Formula	Case	Theory	Remark	Share of the conduction band edge on Ce [%]	Spin splitting of the conduction band edge (minority minus majority) [eV]
In<sub>2</sub>O<sub>3</sub> (cubic, Ia-3) with a substitutional Ce content of 9.5×10²⁰/cm³ (3.12% of In lattice sites)	periodic array of neutral dopants, site beside 6 O, at the undoped r2SCAN lattice, site symmetry 2, no spin-orbit coupling	r2SCAN meta-GGA	not checked against measurements; another form is close in energy, and other methods may prefer it; dopant states pin the Fermi level, so the carrier count is an estimate	0.5	0.001